We ran DFT-r2SCAN on a Ta interstitial ($\mathrm{Ta_{i}}$) in 4H-silicon carbide (remark: the spin is unsure; a lower state may be missing) and found that its m$_{loc}$(Ta), q = +2, PAW-sphere projection is 0.40 μB and its m$_{loc}$(Ta), q = 0, PAW-sphere projection is 0.34 μB.

When a Ta interstitial ($\mathrm{Ta_{i}}$) in m-zirconia is calculated with DFT-r2SCAN (remark: the spin is unsure; a lower state may be missing), the m$_{loc}$(Ta), q = +2, PAW-sphere projection is 0.41 μB.

When Ta on the B site (TaB) in cubic boron arsenide (F-43m, #216) is calculated with DFT-r2SCAN (remark: the spin is unsure), the m$_{loc}$(Ta), q = -1, PAW-sphere projection is 0.23 μB.

When a Ta interstitial ($\mathrm{Ta_{i}}$) in 2H-tungsten diselenide is calculated with r2SCAN+rVV10 (remark: the spin is unsure; a lower state may be missing), the m$_{loc}$(Ta), q = 0, PAW-sphere projection is 0.23 μB and the m$_{loc}$(Ta), q = -2, PAW-sphere projection is 0.18 μB.

When a Ta interstitial ($\mathrm{Ta_{i}}$) in tetragonal lead titanate is calculated with DFT-r2SCAN (remark: the spin is unsure; a lower state may be missing; the guest may have taken a host atom's site; this charge state isn't settled), the m$_{loc}$(Ta), q = +4, PAW-sphere projection is 0.02 μB and the m$_{loc}$(Ta), q = +2, PAW-sphere projection is 0.00 μB.

We ran DFT-r2SCAN on Ta on Y's site in rhombohedral YOF (R-3m) (remark: the spin is unsure) and found that its m$_{loc}$(Ta), q = -3, PAW-sphere projection is 0.65 μB.

When a Ta interstitial ($\mathrm{Ta_{i}}$) in ordered Ga$_{0.125}$Al$_{0.875}$N (Cm, #8) (an ordered alloy) is calculated with DFT-r2SCAN (remark: the spin is unsure; a lower state may be missing), the m$_{loc}$(Ta), q = +1, PAW-sphere projection is 1.15 μB and the m$_{loc}$(Ta), q = 0, PAW-sphere projection is 0.29 μB.

We ran DFT-r2SCAN on interstitial Ta in InAl7N8 (Cm) (an ordered alloy) (remark: the spin is unsure; a lower state may be missing; this charge state isn't settled) and found that its m$_{loc}$(Ta), q = +4, PAW-sphere projection is 0.59 μB, its m$_{loc}$(Ta), q = +1, PAW-sphere projection is 0.83 μB and its m$_{loc}$(Ta), q = 0, PAW-sphere projection is 0.46 μB.